crystal, space group, functional, volume [Å³ per atom]
ordered Mg0.5Zn0.5RuGa, "P-3m1, no. 164", BEEF-vdW, 14.9
Y3Ni2Ag, P4/mmm, r²SCAN, 20.7